Formula, Space group, Case, Method, Remark, Result
Al2InNi3(1 1 0) surface, P4/mmm, 6.2-Å-thick slab, HSE06, doubtful, density of states within about 0.2 eV of the Fermi level 0.429 states/eV per atom
CuMn4O8(1 0 0) surface, C2/m, 11.3-Å-thick slab, r2SCAN, -, density of states within about 0.2 eV of the Fermi level 0.249 states/eV per atom; spin polarisation near the Fermi level 50.50 %; largest spin moment on one atom 4.045 μB